{"compound": "amorphous oxide of In and Ga in the atomic ratio 1:5", "system": "O atom (neighbours Ga at 1.83 Å (which has 3 O), Ga at 1.89 Å (5 O), Ga at 1.99 Å (5 O); 2.93 Å from the defect) at an O vacancy (charge +1; the missing O was bonded to 3 Ga; nearest metals Ga at 1.8 Å, Ga at 1.8 Å, Ga at 2.1 Å, Ga at 3.6 Å and Ga at 3.7 Å)", "method": "r²SCAN", "remark": "a learned potential made the glass; this form is never the stable one in HSE06", "s-orbital spin population in the atom's PAW sphere [electrons]": 0.006, "p-projected spin density integrated over the atomic PAW sphere [electrons]": 0.058}
{"compound": "amorphous oxide of In and Ga in the atomic ratio 1:1", "system": "H atom (neighbours Ga at 1.64 Å (which has 4 O), In at 2.14 Å (5 O); nearest O at 2.49 and 2.56 Å) at an O vacancy holding one H (charge 0; as H on metal; the missing O was bonded to 1 In and 2 Ga; nearest metals In at 1.6 Å, Ga at 2.0 Å, Ga at 2.7 Å, Ga at 3.5 Å and In at 3.7 Å)", "method": "HSE06 on r2SCAN geometries", "remark": "a learned potential made the glass; this form is never the stable one in HSE06", "s-orbital spin population in the atom's PAW sphere [electrons]": 0.003}
{"compound": "In-Ga-Zn oxide (amorphous, 1:2:1 metal atomic ratio)", "system": "Ga atom (neighbours O at 1.84, 1.87 and 1.95 Å; nearest metal Zn at 2.94 Å; 1.9 Å from the defect) with the most spin in its sphere at an O vacancy (charge +1; the missing O was bonded to 3 Ga; nearest metals Ga at 1.8 Å, Ga at 1.9 Å, Ga at 2.1 Å, Zn at 2.7 Å and Ga at 3.6 Å)", "method": "LAK on r2SCAN geometries", "remark": "a learned potential made the glass; this form is never the stable one in HSE06", "s-orbital spin population in the atom's PAW sphere [electrons]": 0.143, "p-projected spin density integrated over the atomic PAW sphere [electrons]": 0.125, "spin-up minus spin-down d occupation in the atom's PAW sphere [electrons]": 0.004}
{"compound": "non-crystalline InGaZnO4", "system": "Ga atom (neighbours O at 1.78, 1.85 and 1.89 Å; nearest metal Ga at 3.00 Å; 1.9 Å from the defect) with the most spin in its sphere at an O vacancy (charge +1; the missing O was bonded to 1 In, 1 Ga and 2 Zn; nearest metals Ga at 1.9 Å, Zn at 2.2 Å, Zn at 2.3 Å, In at 2.5 Å and Zn at 3.3 Å)", "method": "r²SCAN", "remark": "a learned potential made the glass; it may ionize in a larger cell; this form is never the stable one in HSE06", "s-orbital spin population in the atom's PAW sphere [electrons]": 0.081, "p-projected spin density integrated over the atomic PAW sphere [electrons]": 0.089, "spin-up minus spin-down d occupation in the atom's PAW sphere [electrons]": 0.008}
{"compound": "amorphous In-Ga-Zn oxide (In:Ga:Zn = 2:1:3)", "system": "Zn atom (neighbours O at 1.86, 1.91 and 1.99 Å; H at 1.71 Å; nearest metal Zn at 2.69 Å; 1.71 Å from the defect) at interstitial H (charge 0; as H on metal; nearest metals Zn at 1.7 Å, Zn at 1.8 Å, Zn at 2.1 Å, Zn at 3.5 Å and Ga at 3.5 Å)", "method": "r²SCAN", "remark": "a learned potential made the glass; the structure isn't a minimum in HSE06; this form is never the stable one in HSE06", "s-orbital spin population in the atom's PAW sphere [electrons]": -0.005, "p-projected spin density integrated over the atomic PAW sphere [electrons]": 0.012, "spin-up minus spin-down d occupation in the atom's PAW sphere [electrons]": 0.042}
{"compound": "amorphous oxide of Ga and Zn in the atomic ratio 1:1", "system": "Ga atom (neighbours O at 1.77 and 1.83 Å; H at 1.75 Å; nearest metal Zn at 2.62 Å; 1.63 Å from the defect) with the most spin in its sphere at an O vacancy holding one H (charge 0; as H on metal; the missing O was bonded to 2 Ga and 1 Zn; nearest metals Ga at 1.6 Å, Ga at 1.9 Å, Zn at 2.5 Å, Zn at 3.0 Å and Zn at 3.3 Å)", "method": "LAK on r2SCAN geometries", "remark": "a learned potential made the glass; this form is never the stable one in HSE06", "s-orbital spin population in the atom's PAW sphere [electrons]": 0.108, "p-projected spin density integrated over the atomic PAW sphere [electrons]": 0.112, "spin-up minus spin-down d occupation in the atom's PAW sphere [electrons]": 0.005}
{"compound": "amorphous oxide of Ga and Zn in the atomic ratio 1:2", "system": "O atom (neighbours Ga at 1.79 Å (which has 3 O), Zn at 1.94 Å (4 O), Zn at 1.96 Å (4 O); 3.13 Å from the defect) at an O vacancy (charge +1; the missing O was bonded to 1 Ga and 2 Zn; nearest metals Ga at 1.9 Å, Zn at 2.2 Å, Zn at 2.3 Å, Zn at 3.3 Å and Zn at 3.4 Å)", "method": "LAK on r2SCAN geometries", "remark": "a learned potential made the glass; this form is never the stable one in HSE06", "s-orbital spin population in the atom's PAW sphere [electrons]": 0.005, "p-projected spin density integrated over the atomic PAW sphere [electrons]": 0.050}
{"compound": "non-crystalline Ga2O3", "system": "O atom (neighbours Ga at 1.86 Å (which has 5 O), Ga at 1.86 Å (5 O), Ga at 1.90 Å (5 O); H at 2.23 Å; 2.23 Å from the defect) at interstitial H (charge 0; as unbonded H; nearest metals Ga at 2.4 Å, Ga at 2.7 Å, Ga at 2.8 Å, Ga at 2.9 Å and Ga at 3.0 Å)", "method": "LAK on r2SCAN geometries", "remark": "a learned potential made the glass; this form is never the stable one in HSE06", "s-orbital spin population in the atom's PAW sphere [electrons]": 0.006, "p-projected spin density integrated over the atomic PAW sphere [electrons]": 0.060}
{"compound": "amorphous In-Ga-Zn oxide (In:Ga:Zn = 1:3:2)", "system": "O atom (neighbours Ga at 1.93 Å (which has 5 O), Ga at 1.93 Å (5 O), In at 2.09 Å (5 O); 3.69 Å from the defect) at an O vacancy (charge +1; the missing O was bonded to 1 In, 1 Ga and 1 Zn; nearest metals In at 2.3 Å, Zn at 2.3 Å, Ga at 2.6 Å, Zn at 3.2 Å and Ga at 3.6 Å)", "method": "LAK on r2SCAN geometries", "remark": "a learned potential made the glass; it may ionize in a larger cell; this form is never the stable one in HSE06", "s-orbital spin population in the atom's PAW sphere [electrons]": 0.006, "p-projected spin density integrated over the atomic PAW sphere [electrons]": 0.064}
{"compound": "In-Ga-Zn oxide (amorphous, 1:1:4 metal atomic ratio)", "system": "Ga atom (neighbours O at 1.82, 1.89, 1.89, 2.04 and 2.09 Å; nearest metal Zn at 2.84 Å; 2.35 Å from the defect) at interstitial H (charge 0; as H on metal; nearest metals Zn at 1.8 Å, Zn at 2.1 Å, Ga at 2.4 Å, Zn at 2.4 Å and Zn at 2.9 Å)", "method": "HSE06 on r2SCAN geometries", "remark": "a learned potential made the glass; this form is never the stable one in HSE06", "s-orbital spin population in the atom's PAW sphere [electrons]": -0.003, "p-projected spin density integrated over the atomic PAW sphere [electrons]": -0.004, "spin-up minus spin-down d occupation in the atom's PAW sphere [electrons]": 0.001}
{"compound": "In-Ga-Zn oxide (amorphous, 4:2:3 metal atomic ratio)", "system": "Ga atom (neighbours O at 1.80, 1.80 and 1.86 Å; nearest metal Ga at 3.04 Å; 1.74 Å from the defect) at an O vacancy (charge +1; the missing O was bonded to 2 In and 1 Ga; nearest metals Ga at 1.7 Å, In at 2.0 Å, In at 2.1 Å, In at 3.1 Å and Ga at 3.2 Å)", "method": "r²SCAN", "remark": "a learned potential made the glass; this form is never the stable one in HSE06", "s-orbital spin population in the atom's PAW sphere [electrons]": 0.030, "p-projected spin density integrated over the atomic PAW sphere [electrons]": 0.043, "spin-up minus spin-down d occupation in the atom's PAW sphere [electrons]": 0.009}
{"compound": "amorphous oxide of Ga and Zn in the atomic ratio 1:5", "system": "Zn atom (neighbours O at 1.90, 1.90, 2.09 and 2.13 Å; nearest metal Ga at 2.74 Å; 2.23 Å from the defect) at an O vacancy (charge +1; the missing O was bonded to 1 Ga and 3 Zn; nearest metals Ga at 1.5 Å, Zn at 1.9 Å, Zn at 2.2 Å, Zn at 2.3 Å and Zn at 3.4 Å)", "method": "HSE06 on r2SCAN geometries", "remark": "a learned potential made the glass; this form is never the stable one in HSE06", "s-orbital spin population in the atom's PAW sphere [electrons]": -0.002, "p-projected spin density integrated over the atomic PAW sphere [electrons]": 0.001, "spin-up minus spin-down d occupation in the atom's PAW sphere [electrons]": 0.008}
{"compound": "In-Ga-Zn oxide (amorphous, 1:4:1 metal atomic ratio)", "system": "Ga atom (neighbours O at 1.78, 1.85 and 1.85 Å; nearest metal In at 3.01 Å; 1.67 Å from the defect) at an O vacancy (charge +1; the missing O was bonded to 1 In, 1 Ga and 1 Zn; nearest metals Ga at 1.7 Å, In at 2.0 Å, Zn at 2.5 Å, Ga at 3.2 Å and Ga at 3.5 Å)", "method": "LAK on r2SCAN geometries", "remark": "a learned potential made the glass; this form is never the stable one in HSE06", "s-orbital spin population in the atom's PAW sphere [electrons]": 0.040, "p-projected spin density integrated over the atomic PAW sphere [electrons]": 0.067, "spin-up minus spin-down d occupation in the atom's PAW sphere [electrons]": 0.016}
{"compound": "amorphous oxide of Ga and Zn in the atomic ratio 5:1", "system": "Ga atom (neighbours O at 1.82, 1.84 and 1.86 Å; nearest metal Ga at 2.77 Å; 1.89 Å from the defect) at an O vacancy (charge +1; the missing O was bonded to 2 Ga and 1 Zn; nearest metals Ga at 1.9 Å, Ga at 1.9 Å, Zn at 2.6 Å, Ga at 3.1 Å and Ga at 3.3 Å)", "method": "HSE06 on r2SCAN geometries", "remark": "a learned potential made the glass; this form is never the stable one in HSE06", "s-orbital spin population in the atom's PAW sphere [electrons]": 0.043, "p-projected spin density integrated over the atomic PAW sphere [electrons]": 0.081, "spin-up minus spin-down d occupation in the atom's PAW sphere [electrons]": 0.020}
{"compound": "amorphous In-Ga-Zn oxide (In:Ga:Zn = 1:3:6)", "system": "In atom (neighbours O at 2.06, 2.10, 2.11, 2.27 and 2.27 Å; nearest metal Zn at 3.03 Å; 2.48 Å from the defect) at an O vacancy (charge +1; the missing O was bonded to 3 In and 1 Zn; nearest metals In at 2.3 Å, Zn at 2.5 Å, In at 2.5 Å, In at 2.6 Å and In at 3.0 Å)", "method": "r²SCAN", "remark": "a learned potential made the glass; it may ionize in a larger cell; this form is never the stable one in HSE06", "s-orbital spin population in the atom's PAW sphere [electrons]": 0.004, "p-projected spin density integrated over the atomic PAW sphere [electrons]": 0.000, "spin-up minus spin-down d occupation in the atom's PAW sphere [electrons]": 0.000}
{"compound": "In-Ga-Zn oxide (amorphous, 2:3:1 metal atomic ratio)", "system": "Ga atom (neighbours O at 1.84, 1.86, 1.94 and 1.96 Å; nearest metal In at 2.99 Å; 2.01 Å from the defect) at an O vacancy (charge +1; the missing O was bonded to 1 In and 2 Ga; nearest metals Ga at 1.8 Å, Ga at 2.0 Å, In at 2.3 Å, Ga at 3.4 Å and Zn at 3.6 Å)", "method": "r²SCAN", "remark": "a learned potential made the glass; this form is never the stable one in HSE06", "s-orbital spin population in the atom's PAW sphere [electrons]": 0.010, "p-projected spin density integrated over the atomic PAW sphere [electrons]": 0.016, "spin-up minus spin-down d occupation in the atom's PAW sphere [electrons]": 0.008}